Mg₃BN₃ (P6₃/mmc), Ta(Mg) (3-fold site), substituted fraction x = 1/24 by r²SCAN+rVV10 (remark: doubtful: the moment doesn't fit the electron count, so bands are partly filled on this k-mesh) => net spin moment of the cell 2 μB, largest spin moment on one atom 0.686 μB
In₂CdO₄ (I4₁/amd), Na(In), substituted fraction x = 1/8 by DFT (PBEsol) => net spin moment of the cell 2 μB, largest spin moment on one atom 0.239 μB
delafossite InAgO₂ (R-3m), Pd(In), substituted fraction x = 1/7 by PBE0 => net spin moment of the cell 1 μB, largest spin moment on one atom 0.718 μB
SrSeO₃ (Pnma), Sb(Se), 25% Sb doping by WC (remark: doubtful) => net spin moment of the cell 0.200 μB, largest spin moment on one atom 0.059 μB
LaFAt₂ (R3m), Te(At) (site 1 of 2), substituted fraction x = 1/14 by rVV10 => net spin moment of the cell 0.975 μB, largest spin moment on one atom 0.437 μB
TiO₂(B), Er(Ti) (6-fold site), substituted fraction x = 1/12 by DFT (r2SCAN) => net spin moment of the cell 4 μB, largest spin moment on one atom 3.306 μB
CdFr₂Te₂ (Ibam), In(Cd), substituted fraction x = 1/6 by DFT (PBEsol) (remark: doubtful: the moment doesn't fit the electron count, so bands are partly filled on this k-mesh) => net spin moment of the cell 0.892 μB, largest spin moment on one atom 0.171 μB
AlGa₂P₃ (Cm), neutral V(P) (site 3 of 6), 36-atom supercell by MS1 (remark: doubtful) => net spin moment of the cell 0.222 μB, largest spin moment on one atom 0.024 μB
LiSb3O8 (P21/c), Pd substituting for Li, 1 in 4 by AM05 (remark: doubtful: the moment doesn't fit the electron count, so bands are partly filled on this k-mesh) => net spin moment of the cell 1.778 μB, largest spin moment on one atom 1.182 μB
hexagonal GeSb4Te7 (P-3m1), Mn substituting for Ge, 1 in 4 by rev-vdW-DF2 => net spin moment of the cell 5 μB, largest spin moment on one atom 4.051 μB
Mg3V2O8 (Cmce), As substituting for Mg (site 1 of 2), 1 in 6 by DFT (PBEsol) => net spin moment of the cell 1 μB, largest spin moment on one atom 0.319 μB
wolframite-type VInO₄, Ti(In), substituted fraction x = 1/4 by r²SCAN+D3(BJ) => net spin moment of the cell 1 μB, largest spin moment on one atom 0.675 μB
PtIrBaO₆ (P312), neutral Baᵢ, 27-atom supercell by OFR2 (remark: doubtful: the moment doesn't fit the electron count, so bands are partly filled on this k-mesh) => net spin moment of the cell 5.831 μB, largest spin moment on one atom 0.895 μB
AgTl2CrCl6 (C2/m), neutral Cr interstitial, 30-atom cell by r²SCAN+rVV10 => net spin moment of the cell 15 μB, largest spin moment on one atom 3.459 μB
MoO₃-II (P2₁/m), Co(Mo), substituted fraction x = 1/8 by DFT (r2SCAN) => net spin moment of the cell 3 μB, largest spin moment on one atom 1.010 μB
fergusonite VYO₄, Na(Y), substituted fraction x = 1/4 by DFT (PBEsol) (remark: doubtful: it relaxed to a cell whose proportions differ from the given one's by over 8%) => net spin moment of the cell 2 μB, largest spin moment on one atom 0.188 μB
ScNa₂KBr₆ (R3), Ti(Sc), substituted fraction x = 1/4 by DFT (r2SCAN) => net spin moment of the cell 1 μB, largest spin moment on one atom 0.929 μB
Mg2SiO4 (Fd-3m), Zn substituting for Si, 1 in 8 by DFT (PBEsol) => net spin moment of the cell 1.999 μB, largest spin moment on one atom 0.248 μB
ZrSn3S7Se (P1), neutral S vacancy (site 6 of 7), 24-atom cell by HSE06+D3(BJ) => net spin moment of the cell 0.000 μB, largest spin moment on one atom 0.000 μB
Lu₃Y₂LaO₉ (Cm), neutral V(Lu) (site 2 of 3), 30-atom supercell by DFT (r2SCAN) => net spin moment of the cell 3 μB, largest spin moment on one atom 0.785 μB
TiCsTe₂ (C2/c), neutral Te(Ti), 32-atom supercell by DFT (PBEsol) => net spin moment of the cell 4 μB, largest spin moment on one atom 0.847 μB
Ge2As2Te5 (P-3m1), Nb substituting for As, 1 in 8 by hybrid DFT (HSE06) => net spin moment of the cell 2 μB, largest spin moment on one atom 1.485 μB
rhombohedral graphite (C) (R-3m), Li substituting for C, 1 in 64 by TM (remark: doubtful: the cell's symmetry or starting geometry may have kept it from a lower structure) => net spin moment of the cell 2.945 μB, largest spin moment on one atom 0.421 μB
PdLa₂BaO₅ (P4/mbm), Cl(O) (6-fold site), substituted fraction x = 1/20 by TM => net spin moment of the cell 1 μB, largest spin moment on one atom 0.618 μB